{"compound": "FrTlCl3", "space_group": "R-3, rhombohedral", "system": "substitutional Rb on the Fr site, 1 of 6 replaced", "method": "DFT-PBEsol", "remark": "doubtful: the result may have an error that comes from the set-up or the analysis", "mean distance from the doped site to its 12 nearest neighbours [Å]": 3.894}